{"formula": "rhombohedral KO3Br", "sg": "R3m, no. 160", "case": "at 1.5 GPa", "xc": "DFT-PBEsol", "lowest Γ-point phonon frequency excluding acoustic modes (imaginary reported as negative) [1/cm]": 106.0}